First-principles data

In3Yb (Pm-3m, No. 221)
functional: r²SCAN
longitudinal sound velocity: 3.30 km/s
transverse acoustic velocity: 1.94 km/s
Debye temp.: 221 K